amorphous In-Ga-Zn-O (In:Ga:Zn = 1:3:2), Ga atom (bonded to 4 O; 3.25 Å from the defect) at an O vacancy (charge 0; the missing O was bonded to 2 Ga and 1 Zn; nearest metals Ga at 1.7 Å, Ga at 1.7 Å, Zn at 2.8 Å, Ga at 3.2 Å and Ga at 3.3 Å); HSE06 on r2SCAN geometries (remark: such values missed their lab check; a learned potential made the glass; the sign means little, as η is near 1); quadrupole coupling C_Q of ⁷¹Ga: -8.1 MHz
aqueous cleavage of the Si-O bond of Si(CH(CH3)2)(OH)2-OSiH3 (a cluster model of a low-k film or a silane's monolayer) by water (helped by H3PO4), 3 extra explicit H2O, [etchant] = 1 M, associative pathway; LC-ωPBE-D3(BJ)/SMD//B3LYP-D4 (remark: this method missed its lab check); Gibbs energy of the product complex relative to the separated reactants (25 °C): 38.7 kJ/mol
Ni at a Ru site of the [-111] Σ7 (321) symmetric tilt grain boundary in RuAl with the CsCl structure, solute on the Ru site 2.2 Å away from the interface plane, boundary area of 1.00 nm² per solute atom; r2SCAN (remark: not checked against measurements); segregation energy from a substitutional site in bulk RuAl (negative if bound): 0.00 eV
the reaction SiH3CH3* → SiH2CH3* + H* on Si-terminated Mo3Si(110) precovered with 7.4 Br per nm², 1.35 nm² cell; RPBE//rev-vdW-DF2 (remark: the layer rearranges into a higher form than its reference, and a lower one may exist; it binds differently on the clean surface); energy of the transition state less that on the clean surface, both relative to the gas: 2.37 eV
wurtzite AlN, (Li(Al) + Mg(Al)) complex, charge 0, spin 3/2, about Cs symmetry, nucleus: N with 3 Al at 1.86 to 1.87 Å and 1 Li at 2.03 Å, 3.08 Å from the atom with the most spin; HSE06; net p spin on the atom (in its PAW sphere): 0.141 electrons
amorphous SiO2 with 4.1 OH per nm², band of the Si-O stretch of O bonded to Ru and Si (one mode per cell) at the reacting site before the step O-H* + O-Ru(C5H5)* → (O)2Ru* + CpH (earlier: RuCp2 binds at O-H and loses Cp as CpH), 1.5 nm² cell; r2SCAN+rVV10 (remark: such values missed their lab check in r2SCAN+rVV10; one small patch, and a learned potential made the glass); harmonic wavenumber: 1082 cm-1; harmonic wavenumber with D in place of H: 1068 cm-1
zinc-blende CdTe, Si(i), chemical potentials referenced to the elemental phases; r2SCAN+rVV10 with HSE06 band edges (remark: a lower state may be missing; not checked against measurements); formation energy with Fermi level in mid gap: 2.79 eV; most stable charge with Fermi level in mid gap: 2 e
C on Si's site near the interface of SiO2 on 4H-SiC(11-20), 2.0 Å into the amorphous SiO2 from interface 2, at a site bonded to 1 C + 3 O; TASK (remark: one site in one model; includes a wider rearrangement of the stack; its depth differs with its charge; the same calculation in HSE06 missed its lab check); effective correlation energy U (charge +1): 2.27 eV
Mg-doped polar orthorhombic Hf0.25Zr0.75O2 (Pca2₁) with Mg on 6.25% of cation sites and charge-compensating vacancies on 3.12% of O sites, stress-free, single Zr23Hf7Mg2O62 special quasirandom structure, collective polarization reversal through the nonpolar tetragonal intermediate; PBEsol (remark: the same calculation in r2SCAN+rVV10 missed its lab check; real films switch at far lower fields); intrinsic coercive field from the path's steepest slope (forward): 7.7 MV/cm; intrinsic coercive field from the path's steepest slope (backward): 6.0 MV/cm
bare (001) surface of C54-TiSi2, surface Ti atom (bonded to 8 Si, and to O of the adsorbate; level with the adsorbate-free surface's top heavy atom; one of 2 alike) beside intact adsorbed SO2, coverage = 0.64/nm2; PBEsol ΔSCF on r2SCAN+rVV10 geometries (remark: its lab check passed, but had no case like this; the thin slab distorts; the surface is metastable, as it has a lower form; at best metastable, as a reacted form is lower); core-level Ti 2p3/2 binding-energy shift (relative to the substrate's own line): 0.51 eV
surface Co(CO)3(NO) splitting into Co(CO)3 and NO, all adsorbed, on Co/Si-terminated CoSi(100) precovered with 5.1 CH3 per nm², lateral cell area: 1.17 nm²; optB88-vdW//rev-vdW-DF2 (remark: the same calculation in rev-vdW-DF2 missed its lab check on clean surfaces' barriers; the barrier may be too high, as the path starts above the reactants' lowest state; the saddle has no imaginary mode on a rigid slab; the surface itself rearranges; the layer rearranges into a higher form than its reference, and a lower one may exist; any barrier to entering the layer is left out; further bonds break past the saddle); energy of the transition state relative to the gas-phase reactant: -1.84 eV
wurtzite-phase ZnO(10-10) carrying 3.0 terminal OH/nm², 3.0 bridging OH/nm² and 3.0 H2O/nm², reaction O-H* + MgCp2 → O-Mg(C5H5)* + CpH (first ligand exchange), lateral cell area of 1.34 nm²; r2SCAN+rVV10 (remark: other bonds change too); length of the new Mg-O bond in the product: 1.95 Å
halite-type ZnS with cadmium replacing 41.7% of the host cations, stress-free, Zn28Cd20S48 SQS supercell, one configuration; HSE06 on r2SCAN+rVV10 geometries (remark: this method missed its lab check); calculated band gap (counting any defect levels): 2.1 eV
Nb (Im-3m), Be migration by the interstitial mechanism; r2SCAN (remark: not checked against measurements); solution energy at the highest saddle (against bulk Be): 2.23 eV
monoclinic HfO2 (P21/c), N on O's site, threefold O site, charge +4, 1 unpaired electron, N relaxed off the site, like an interstitial beside a vacancy, no free-carrier scattering, 1e20 defects/cm³; HSE06 (partly with r2SCAN force constants) + T-matrix and Boltzmann transport (remark: the same calculation in r2SCAN missed its lab check on dopants that give free carriers; the defect's scattering is probably a little low; leaves out scattering by the defect's spin or reorientation; the host's anharmonic force constants fit less well than usual); mean phonon-defect scattering rate from the force-constant change alone (1.5 THz): 11 ns⁻¹; mean phonon-defect scattering rate from the force-constant change alone (2 THz): 35 ns⁻¹; mean phonon-defect scattering rate from the force-constant change alone (3 THz): 100 ns⁻¹; mean phonon-defect scattering rate from the force-constant change alone (4 THz): 130 ns⁻¹; mean phonon-defect scattering rate from the force-constant change alone (6 THz): 170 ns⁻¹; mean phonon-defect scattering rate from the force-constant change alone (8 THz): 170 ns⁻¹
amorphous In-Ga-Zn-O (In:Ga:Zn = 2:3:1), O atom (bonded to 3 Ga at 1.83 to 1.95 Å), sample 8, generated by quenching, no defect introduced; HSE06 on r2SCAN geometries (remark: such values missed their lab check; a learned potential made the glass); quadrupole coupling C_Q of ¹⁷O: 5.61 MHz